Calculated properties

## clean RuAl(110), C atom (bonded to H, 2 C and Pt, and to Al of the surface) of intact adsorbed Pt(MeCp)Me3, 1.00 nm⁻² coverage
PBEsol ΔSCF on r2SCAN+rVV10 geometries results
remark: not checked against measurements; partly dissociated, with a bond stretched by over 18%; at best metastable, as a reacted form is lower
core-level C 1s binding-energy shift (relative to C bonded to H, 2 C and Pt in gaseous Pt(MeCp)Me3, 1.42, 1.43 and 2.33 Å from its heavy neighbours, after adding the adsorbate-free surface's work function): -1.48 eV

## (0001) LaF$_{3}$, ligand transfer F* + HBr → Br* + HF, which hands Br to a top La atom (originally bonded to 9 F), in-plane supercell area: 1.33 nm2
r2SCAN+rVV10 results
remark: this method missed its lab check on barriers; a lower path may exist; a more strongly bound state lies off this path
overall barrier (largest rise from any state to a later one, desorption included): 0.57 eV